When orthorhombic WNb3(103) surface [No. 71] is calculated with DFT-r2SCAN, the vacuum work function is 3.76 eV.
We ran DFT-r2SCAN on cubic OsNbSb(110) surface [No. 216] and found that its vacuum work function is 4.19 eV.